TaNbO₅ (space group #6), biaxially strained by +3% in the (001) plane; r2SCAN; computed Eg^dir: 2.283 eV